Computed values

(110)-oriented AgAuMn surface (I4mm), 11.8 Å film
functional: HSE
remark: doubtful
density of states within about 0.2 eV of the Fermi level: 0.317 states/eV per atom

(100)-oriented NiRb3O2 surface (P4_2/mnm), 9.3 Å film
functional: r²SCAN
remark: doubtful
spin polarisation near the Fermi level: -43.67 %

(001)-oriented CoEuO3 surface (Pnma), 10.5 Å film
functional: GGA-PBEsol
remark: doubtful: the cells may be in different spin or electronic states, so their differences needn't come from the stated change
surface energy: 1.3 J/m²

EuKSiS4 (P2_1/m), Ga-on-Si substitution (Ga(Si)), 1 in 4
functional: HSE
remark: doubtful
net spin moment of the cell: 26.5 μB